Computed values

According to ωB97X-D3(BJ), the gas-phase abstraction Al(CH3CH(CH3)O)(CH3)2 + CF3 → Al(CH3CH(CH3)O)(CH2)(CH3) + CHF3 has a Hirshfeld atomic charge of aluminum in product 1 of 0.58 e, a newly formed C–H bond distance in product 2 of 1.10 Å, a Mayer bond order (MBO) of the newly formed C–H bond in the second product of 0.99 and a Hirshfeld (stockholder) charge on the second product's C atom of 0.21 e.